Computed values

thorium monosulfide (ThS) in Fm3̄m, #225; MACE-MPA-0 (machine-learned potential); isotropic shear modulus μ (Hill approximation): 44.62 GPa; E_VRH: 118.5 GPa; elastic stiffness coefficient c11: 264.9 GPa; elastic stiffness coefficient c12: 38.98 GPa; elastic stiffness coefficient c44: 21.16 GPa; νH: 0.327
OsPAs in Pmn2₁, #31; PBE; effective mass of electrons: 0.81 m_e